DFT results

| Crystal | Space group | Method | Formation enthalpy [eV/atom] |
|---|---|---|---|
| Sn₂CdPbSeS₃ | Cm, no. 8 | GGA-PBEsol | -0.48 |
| AuEuTeF | P4/nmm, no. 129 | GGA-PBEsol | -1.79 |